Calculated properties

| formula | case | method | computed HOMO–LUMO gap of the thin slab before reaction (including surface states) [eV] | vacuum-referenced highest occupied level of the unreacted slab [eV] | slab LUMO energy relative to vacuum before the reaction step [eV] |
|---|---|---|---|---|---|
| hydroxylated α-cristobalite SiO2(101) (single silanols, 4.9 OH/nm²) | reaction O-H* + SiH2(NMe2)2 → O-SiH2(NMe2)* + HNMe2 (first ligand exchange), A_cell = 1.63 nm² | HSE06-D3(BJ)//r2SCAN+rVV10 | 7.75 | -9.20 | -1.44 |